When the etch step (*Ge)(*GeH)2GeF + HF(g) + H2O(g) → (*Ge)(*GeH)GeF2 + *GeH2 + H2O(g) (HF breaking the Ge-Ge chain bond, with H2O as the proton's relay) on (110) surface of germanium with every outermost atom terminated by a single hydrogen atom (1.36 nm² surface cell) is calculated with r2SCAN+rVV10, the zero-point correction to the activation barrier (from the adsorbed state) is -0.13 eV, the zero-point correction to the transition-state energy (relative to the separated reactants) is 0.05 eV, the zero-point correction to the co-adsorption energy of both molecules before reaction is 0.17 eV and the zero-point correction to the reaction energy (from the separated reactants to the separated products) is 0.01 eV.

When an O atom (bonded to 2 In and 1 Ga at 1.85 to 2.19 Å) in amorphous 2:2:1 indium-gallium-zinc oxide (sample 2, generated by quenching, no defect introduced) is calculated with r2SCAN (remark: such values missed their lab check; a learned potential made the glass), the quadrupole coupling C_Q of ¹⁷O is 3.14 MHz and the field-gradient asymmetry η is 0.63.

When the gas-phase reaction Al(acac)I2 → Al(CH3C(O)CHC(CH2)O)I + HI (acac: acetylacetonate) is calculated with CCSD(T)//PBE0-D3(BJ) (remark: not checked against measurements), the reaction enthalpy at 298 K is 262.3 kJ/mol.

When a substitutional Fe impurity at the Al site (FeAl) in corundum (Al2O3) (N↑ − N↓ equivalent to 3 μB at q = +2 and 2 μB at q = +1) is calculated with HISS (remark: such barriers missed their lab check, and real ones can be far lower), the classical capture barrier from the configuration-coordinate curves (hole capture at charge +1) is 0.02 eV and the Marcus capture barrier (hole capture at charge +1) is 0.02 eV.

We ran HSE06 on w-AlN:Sc with Sc at 27.1% of cation sites (fully relaxed Al35Sc13N48 supercell, one special quasi-random structure) (remark: the same calculation in r2SCAN+rVV10 missed its lab check) and found that its electromechanical coupling kt² is 16.7 %.

When a Ga atom (bonded to 4 O; 3.05 Å from the defect) at interstitial H (charge -1; as a hydroxyl; nearest metals Ga at 2.4 Å, In at 2.5 Å, Ga at 3.0 Å, In at 3.3 Å and Ga at 3.3 Å) in amorphous 1:2:1 indium-gallium-zinc oxide is calculated with r2SCAN (remark: not checked against measurements; a learned potential made the glass; metals trap two of the electrons, and in HSE06 such forms are almost never as stable as charge +1; includes a lasting rearrangement of the glass; without the cell's charged background, about 0.2 eV higher per unit of positive charge; with the core hole its sign may differ), the initial-state Ga 1s binding-energy shift (relative to its element's mean in the defect-free film) is 0.17 eV and the initial-state Ga 1s binding-energy shift (relative to the same atom without the defect) is -0.08 eV.

When Bi adatom on a free-standing graphene sheet with a C monovacancy edged by 3 N dopants, one on each rim site is calculated with HSE06+rVV10 on r2SCAN+rVV10 geometries (remark: not checked against measurements; assumes that the spin changes freely), the barrier to pass through the sheet from where it lands is 5.82 eV.

When a C atom (bonded to 3 H and N; one of 2 alike) of gaseous 1,1-dimethylhydrazine (Me2NNH2) (isolated molecular species) is calculated with r2SCAN on r2SCAN+rVV10 geometries, the Bader charge of C (ground state) is 0.38 e, the Bader charge of C (with the core hole, counting its charge) is -0.76 e and the range of the initial-state C 1s shifts over the like atoms (highest less lowest) is 0.19 eV.